Simulation summary

| crystal | space group | system | functional | remark | result |
|---|---|---|---|---|---|
| K4P2Sn | R-3m, no. 166 | - | PET-OMat-S (machine-learned potential) | - | average volume per atom 38.1 Å3/atom |
| CaO2Zn | P-6m2, no. 187 | - | r2SCAN | - | lowest zone-centre optic mode frequency (negative when imaginary) -143.2 cm^-1 |
| ordered AlP0.5As0.5 | R3m, no. 160 | (0001)-plane biaxial strain: +3.6% | PBEsol | - | lattice parameter a 4.083 Å; cell parameter along the c axis 18.96 Å; mass density 2.909 g/cc; average distance from each atom to its closest neighbor 2.416 Å; minimum first-shell distance around Al 2.374 Å; longest center-to-vertex distance in the Al coordination polyhedron 2.487 Å |
| HgPbS2 | P4/mmm, no. 123 | - | PET-MAD-S 1.6 (machine-learned potential) | - | lowest zone-centre optic mode frequency (negative when imaginary) 25.29 cm^-1 |
| CrI3 | - | sheet | PBE | - | ionization potential (IP) 5.79 eV |
| AuInSe2 | P3m1, no. 156 | - | PBE | doubtful: it includes the strain energy of another functional's geometry | E_form -0.24 eV/atom |
| alpha-tungsten(VI) oxide | P4/nmm, no. 129 | (001)-plane biaxial strain: -1.6% | LDA | - | out-of-plane strain normal to (001) 1.380 % |
| ZrN (zirconium nitride) | P6_3/mmc, no. 194 | - | PBE | - | bulk resistivity × MFP, basal plane 28.25 10⁻¹⁶ Ω m²; ρλ figure of merit for c-axis transport 6.124 10⁻¹⁶ Ω m² |
| CHfMo2N2 | P-3m1, no. 164 | - | PBEsol | - | average volume per atom 10.5 Å3/atom |
| Pb3Si5 | C222, no. 21 | - | LDA | - | density of electronic states g(E) within roughly 0.2 eV on either side of the Fermi level 0.415 states/eV per atom |
| InN4Sc2Y | I-4m2, no. 119 | (001)-plane biaxial strain: -1% | PBE | - | out-of-plane strain normal to (001) 0.721 % |
| O6RuSnSr2 | Fm-3m, no. 225 | - | PBEsol | - | average volume per atom 12.7 Å3/atom |
| Pd2Ge | P63/mmc | - | SevenNet-0 (machine-learned potential) | - | average volume per atom 15.3 Å3/atom |
| AlGaIn2O6 | Cm, no. 8 | - | PBE | - | calculated minimum direct energy gap 1.740 eV |
| HfSSe | R3m | -1% uniaxial strain along [1-100] | PET-MAD-S 1.6 (machine-learned potential) | - | E_strained − E_unstrained 0.659 meV/atom; uniaxial normal stress (compression negative) -0.815 GPa |
| HfSi4Ti2Zr | Pm, no. 6 | - | PBEsol | - | lattice parameter a 5.124 Å; lattice constant b 3.698 Å; cell parameter along the c axis 6.673 Å; mass density 6.276 g/cc; average distance from each atom to its closest neighbor 2.522 Å; β (conventional cell) 90.10 ° |